crystal; symmetry; method; lattice constant a [Å]; D_calc [g/cm³]; average nearest-neighbor distance [Å]; shortest bond length from Te to its first coordination sphere [Å]; d_max from Te to its first coordination shell [Å]
hexagonal Zn3K2N2Te; P6/mmm, no. 191; DFT-LDA; 6.154; 3.766; 2.277; 3.553; 3.553